Simulation summary

Sr4TeS3 in R-3m; HSE; calculated electronic band gap 2.25 eV
LaRhAs₂ in No. 63; r²SCAN; calculated electronic band gap 0.00 eV
SrCaMnF6 in P312; r2SCAN+U; calculated electronic band gap 4.21 eV
Cs2PtH6 in Fm-3m; HSE; calculated electronic band gap 4.89 eV